DFT results

1. orthorhombic ErZn2 (Imma, #74): PBEsol+U density of states within about 0.2 eV of the Fermi level 0.894 states/eV per atom, spin polarisation near the Fermi level -32.71 %, largest spin moment on one atom 3.020 μB
2. GdP (Fm-3m): SCAN+rVV10 density of states within about 0.2 eV of the Fermi level 0.072 states/eV per atom, spin polarisation near the Fermi level 76.68 %, largest spin moment on one atom 6.879 μB
3. tetragonal RuNi4 (110) surface (I4/m, #87), film 11.9 angstroms in thickness: DFT-PBEsol density of states within about 0.2 eV of the Fermi level 1.699 states/eV per atom
4. tetragonal Ta2WCu (110) surface (P4/mmm, #123), film 9.2 angstroms in thickness: HSE03 density of states within about 0.2 eV of the Fermi level 0.669 states/eV per atom
5. trigonal In2GaAs2Sb (P-3m1, #164): DFT-PBEsol density of states within about 0.2 eV of the Fermi level 0.467 states/eV per atom, shear modulus (Hill average) 25.03 GPa, Young's modulus (Hill average) 66.78 GPa, elastic constant C11 96.90 GPa, elastic constant C12 49.49 GPa, elastic constant C13 54.51 GPa
6. Hf3Pd2NiGaAl2, slab model of the (010) surface, approximately 12 Å in thickness, {10-10}-oriented in the parent hexagonal frame, gold in place of the outermost palladium: DFT-HSE06 density of states within about 0.2 eV of the Fermi level 0.402 states/eV per atom
7. full-Heusler FeCo2Ga (110) surface, film 8.0 angstroms in thickness: DFT-HSE06 density of states within about 0.2 eV of the Fermi level 0.249 states/eV per atom, largest spin moment on one atom 3.319 μB
8. tetragonal Hf3Nb2C3N2 (I4/mmm, #139): DFT-PBEsol density of states within about 0.2 eV of the Fermi level 0.320 states/eV per atom, shear modulus (Hill average) 193.9 GPa, Young's modulus (Hill average) 474.0 GPa, elastic constant C11 546.0 GPa, elastic constant C12 215.0 GPa, elastic constant C13 112.1 GPa
9. orthorhombic TiV2C (Cmcm, #63): DFT-PBEsol density of states within about 0.2 eV of the Fermi level 0.732 states/eV per atom
10. tetragonal TiHg (P4/mmm, #123): HISS density of states within about 0.2 eV of the Fermi level 0.477 states/eV per atom, spin polarisation near the Fermi level 13.27 %, largest spin moment on one atom 1.123 μB
11. AgCu6 (Immm), (110) surface, 8.4 Å film: DFT-r2SCAN density of states within about 0.2 eV of the Fermi level 0.307 states/eV per atom
12. NbO-type WN (110) surface, film 12.5 angstroms in thickness: DFT-PBEsol density of states within about 0.2 eV of the Fermi level 0.445 states/eV per atom
13. trigonal CuZnAs (0001) surface (P-3m1, #164), film 21.6 angstroms in thickness: MVS density of states within about 0.2 eV of the Fermi level 0.400 states/eV per atom
14. cubic Cu2P (111) surface (Fm-3m, #225), film 12.5 angstroms in thickness: DFT-HSE06 density of states within about 0.2 eV of the Fermi level 0.336 states/eV per atom
15. CoAsS (Pmn21), (010) surface, 9.1 Å film: r2SCAN+SOC density of states within about 0.2 eV of the Fermi level 0.273 states/eV per atom
16. hexagonal MgZr6Bi2 (10-10) surface (P-62m, #189), film 6.7 angstroms in thickness: DFT-HSE06 density of states within about 0.2 eV of the Fermi level 0.961 states/eV per atom